* rhombohedral Sr6YAlB6O18 in R-3, no. 148: r2SCAN net spin moment 0.0 Bohr magnetons per atom
* hexagonal La2O3 in P-3m1: r2SCAN net spin moment 0.0 Bohr magnetons per atom